Simulation summary

laurionite-type Pb(OH)I, S_O; r²SCAN with HSE06 band edges; (+2/+1) double donor level above the valence band 0.58 eV; (+2/+1) double donor level below the conduction band 3.11 eV; (+1/0) donor level above the valence band 0.60 eV; (+1/0) donor level below the conduction band 3.09 eV; (0/-2) transition level above the valence band 3.13 eV; (0/-2) transition level below the conduction band 0.55 eV
(0001) Cu2Al3 surface (space group P-3m1), top layer Al, then Cu; r2SCAN meta-GGA; WF 4.3 eV
Sc2O2S (space group P63/mmc); r2SCAN meta-GGA; energy above the ground-state hull 0.0 meV atom⁻¹; cohesive energy per atom 6.68 eV per atom; calculated density 3.78 g/cc
(100) NiTa2O6 surface (space group P42/mnm), top layer 3 O, then NiTa2; r²SCAN+U; on-site magnetic moment μ of the outermost Ni atoms 1.69 μ_B